Simulation summary

Within r2SCAN + defect scattering theory, C at a vacancy of Al near Al on Zr's site in Al3Zr4 (space group P6/mmm) (on one Zr 2d site) (remark: not checked against measurements; another form may be the real one) is found to have an orientationally averaged specific residual resistivity (dilute limit) of 37.9 μΩ cm per at.%, a Δρ_0,a/c in the dilute limit of 52.6 μΩ cm per at.% and a c-axis residual resistivity per atomic percent in the dilute limit of 8.55 μΩ cm per at.%.